gas-phase formation of NbH3Cl2 and SiH3Cl from NbH2Cl3 and SiH4 via ligand exchange | PW6B95-D3(BJ)//ωB97X-D3(BJ) (remark: not checked against measurements) | ΔH of reaction at 298 K: 46.2 kJ/mol
a-InZnO (In:Zn = 1:2), O atom (bonded to 1 In and 3 Zn; 3.51 Å from the defect) at interstitial H (charge -1; as a hydroxyl; nearest metals Zn at 2.2 Å, Zn at 2.5 Å, Zn at 2.6 Å, In at 2.8 Å and In at 2.9 Å) | LAK on r2SCAN geometries (remark: such values missed their lab check; a learned potential made the glass; it may ionize in a larger cell; metals trap two of the electrons, and in HSE06 such forms are almost never as stable as charge +1) | C_Q(¹⁷O): -1.86 MHz
the reaction Al(CH3CH(CH2)CH3)3(g) + Ru(C6H6)(chd)(g) → RuAl(s) + 2 C6H6(g) + 3 CH3C(CH2)CH3(g) + 5/2 H2(g), chd: 1,3-cyclohexadiene | CCSD(T) with measured sublimation enthalpies and rev-vdW-DF2's formation energy of the solid | ΔHr at 298 K: -0.19 eV
zinc-blende ZnSe (#216), Cl substituting for Se paired with Li substituting for Zn (ClSe–LiZn), charge 0, C3v symmetry, local vibrational mode: the 2nd highest of 2 | RPBE at r2SCAN's lattice | harmonic vibrational frequency (64-site supercell, single k-point): 347 cm^-1